First-principles data

[r²SCAN+rVV10 with HSE06 band edges] Fm-3m Cs2TeBr6(100) on P-43m Cu3VSe4(100): valence band offset ΔE_v (positive if lower in Cu3VSe4) = -1.24 eV, conduction band offset ΔE_c (positive if lower in Cu3VSe4) = -0.50 eV
[r²SCAN+rVV10 with HSE06 band edges] Nd2O2S(0001)/SrO2(001) junction (remark: 4f levels left out): valence band offset ΔE_v (positive if lower in SrO2) = 0.83 eV, conduction band offset ΔE_c (positive if lower in SrO2) = 0.01 eV
[r²SCAN+rVV10 with HSE06 band edges] R-3m Ba3Nb2O8(01-12) on Fm-3m Ba2MgWO6(110): valence band offset ΔE_v (positive if lower in Ba2MgWO6) = -0.45 eV, conduction band offset ΔE_c (positive if lower in Ba2MgWO6) = 1.45 eV
[r²SCAN+rVV10 with HSE06 band edges] P63mc InN(10-10) on Fm-3m ThO2(111): valence band offset ΔE_v (positive if lower in ThO2) = 1.78 eV, conduction band offset ΔE_c (positive if lower in ThO2) = -3.57 eV
[r²SCAN+rVV10 with HSE06 band edges] CdZnTe2(100) [zincblende (110)]/ErNiSb(110) junction (remark: 4f levels left out): valence band offset ΔE_v (positive if lower in ErNiSb) = -1.23 eV, conduction band offset ΔE_c (positive if lower in ErNiSb) = -0.10 eV
[r²SCAN+rVV10 with HSE06 band edges] Pmmm KAuO2(011) on P63/m Ba4Ta2O9(10-12): valence band offset ΔE_v (positive if lower in Ba4Ta2O9) = 0.12 eV, conduction band offset ΔE_c (positive if lower in Ba4Ta2O9) = -2.58 eV
[HSE06] InAs(110)/InGaAs2(100) [zincblende (110)] junction, fit 3 (remark: this method missed its lab check): valence band offset ΔE_v (positive if lower in InGaAs2) = -0.04 eV, conduction band offset ΔE_c (positive if lower in InGaAs2) = -0.34 eV
[r²SCAN+rVV10 with dielectric-dependent hybrid r²SCAN band edges] BeTe(110)/SiGe(110) junction (remark: not checked against measurements): valence band offset ΔE_v (positive if lower in SiGe) = -0.92 eV, conduction band offset ΔE_c (positive if lower in SiGe) = 0.79 eV
[r²SCAN+rVV10 with HSE06 band edges] cubic CdSe(110)/InNbO4(110) junction: valence band offset ΔE_v (positive if lower in InNbO4) = 1.91 eV, conduction band offset ΔE_c (positive if lower in InNbO4) = -1.57 eV
[r²SCAN+rVV10 with HSE06 band edges] R-3c ZnCO3(10-14) on R-3c ScBO3(10-14): valence band offset ΔE_v (positive if lower in ScBO3) = 0.57 eV, conduction band offset ΔE_c (positive if lower in ScBO3) = 0.09 eV
[HSE06] InGaAs2(001) [zincblende (100)]/CuAlTe2(001) junction, fit 4 (remark: not checked against measurements): valence band offset ΔE_v (positive if lower in CuAlTe2) = -0.35 eV, conduction band offset ΔE_c (positive if lower in CuAlTe2) = -1.87 eV
[r²SCAN+rVV10 with HSE06 band edges] SrIn2O4(001)/Th3N4(0001) junction: valence band offset ΔE_v (positive if lower in Th3N4) = -2.97 eV, conduction band offset ΔE_c (positive if lower in Th3N4) = -1.72 eV
[r²SCAN+rVV10 with HSE06 band edges] Pa-3 SrN2O6(100) on Fd-3m Si(100): valence band offset ΔE_v (positive if lower in Si) = -4.68 eV, conduction band offset ΔE_c (positive if lower in Si) = -0.01 eV
[r²SCAN+rVV10 with HSE06 band edges] PtF4(100)/Li2O(111) junction: valence band offset ΔE_v (positive if lower in Li2O) = -1.00 eV, conduction band offset ΔE_c (positive if lower in Li2O) = -4.37 eV
[r²SCAN+rVV10 with HSE06 band edges] CuRhO2(01-12)/Ca4Al6O13(100) junction: valence band offset ΔE_v (positive if lower in Ca4Al6O13) = 2.15 eV, conduction band offset ΔE_c (positive if lower in Ca4Al6O13) = -1.16 eV
[r²SCAN+rVV10 with HSE06 band edges] SrN2O6(100)/ZnTiO3(10-14) junction: valence band offset ΔE_v (positive if lower in ZnTiO3) = -1.22 eV, conduction band offset ΔE_c (positive if lower in ZnTiO3) = -0.20 eV